Calculated properties

layer of (100)-oriented o-Hf0.5Zr0.5O2 with an amorphous SiO2 underlayer, Zr atom (bonded to 6 O at 2.05 to 2.26 Å and 1 Si at 2.83 Å; 4.0 Å from the defect's centre; 1.4 Å into the orthorhombic Hf0.5Zr0.5O2 from the interface) at an O vacancy with added H (charge -1; 0.3 Å into the amorphous SiO2 from the interface) in a stack / r²SCAN ΔSCF on HSE06 geometries (remark: atoms' shifts narrowly missed their lab check; one small model of the interface; the alloy is an ordered stand-in; atoms move off their sites) / Zr 3d core-level shift vs. the average line in pristine orthorhombic Hf0.5Zr0.5O2 -0.42 eV
bilayer of a-ZrO2 on top of a-Al2O3, Zr atom (bonded to 6 O at 2.01 to 2.18 Å; 2.7 Å from the defect's centre; 3.0 Å into the amorphous ZrO2 from the interface) at interstitial H (charge +1; 4.1 Å into the amorphous ZrO2 from the interface) in a stack / r²SCAN ΔSCF on HSE06 geometries (remark: atoms' shifts narrowly missed their lab check; one small model of the interface) / Zr 3d XPS peak shift toward higher binding energy from the average position inside the amorphous ZrO2 before the defect is introduced 0.11 eV